Computed values

* orthorhombic Pd2 Pt1 Te2 [Ibam, no. 72]: HSE calculated band gap 0.00 eV
* tetragonal Bi2 La1 Rh1 [I4/mmm, no. 139]: r²SCAN+rVV10 net magnetic moment 0.13 μB per atom
* orthorhombic Au1 Br1 F8 Rb2 [Immm, no. 71]: r²SCAN shifted to the HSE06 gap refractive index at 589 nm (along a) 1.45, refractive index at 589 nm (along b) 1.74, refractive index at 589 nm (along c) 1.75
* monoclinic Ba3 Ga1 Zn2 [C2/c, no. 15]: r²SCAN electrons per atom (filled shells, Ga 4p) 3.6, band centre from the Fermi level (filled shells, Ga 4p) -1.42 eV
* monoclinic Ni2 Sc1 Zn2 [C2/m, no. 12]: r²SCAN reflectance (450 nm) 49 %, reflectance (550 nm) 52 %, reflectance (633 nm) 55 %, reflectance (650 nm) 55 %
* monoclinic Co3 Fe2 [C2/m, no. 12]: r²SCAN shear modulus 113 GPa, Young's modulus 284 GPa, Poisson ratio 0.26, density 8.48 g/cm³, hydrostatic bulk modulus 198 GPa, universal anisotropy index 0.61
* 2-MnP$_4$: r²SCAN gap slope with pressure 10.2 meV/GPa, calculated gap slope with log volume -1.45 eV, calculated least direct gap slope with log volume -1.45 eV, hydrostatic bulk modulus 142 GPa
* orthorhombic Cu2 Eu1 Sn4 Sr1 [Amm2, no. 38]: r²SCAN states at the Fermi level 0.36 per eV per atom
* orthorhombic H4 La1 Rh1 [Immm, no. 71]: HSE calculated band gap 1.08 eV
* hexagonal Cu2 Ni3 Sc1 [P6/mmm, no. 191]: r²SCAN volume 12.9 Å³ per atom
* cubic perovskite RbMgF3 [Pm-3m]: r²SCAN electrons per atom (filled shells, Rb 4p) 6.0, band centre from the valence band top (filled shells, Rb 4p) -6.28 eV, electrons per atom (filled shells, F 2p) 5.8, band centre from the valence band top (filled shells, F 2p) -1.05 eV
* monoclinic I4 Pa1 [C2/c, no. 15]: HSE calculated band gap 2.86 eV
* rhombohedral Ta1 W7 [R-3m, no. 166]: r²SCAN states at the Fermi level 0.35 per eV per atom
* Ni4GaAl3 [P4/mmm]: r²SCAN (remark: metallic, and in good metals electrons carry most of the heat) electronic thermal conductivity by Wiedemann Franz at 300 K 110 W/(m K), bulk over shear modulus 2.36, longitudinal sound speed 6.41 km/s, transverse sound speed 3.33 km/s, mean sound speed 3.73 km/s, Debye temperature 488 K, minimum lattice thermal conductivity 1.4 W/(m K)
* orthorhombic Ga3 Ni4 Y2 [Cmce, no. 64]: r²SCAN electrons per atom (filled shells, Ga 4p) 2.5, band centre from the Fermi level (filled shells, Ga 4p) -3.21 eV
* cubic Al1 Au1 Hf1 [F-43m, no. 216]: r²SCAN r2SCAN gap without the coupling 0.82 eV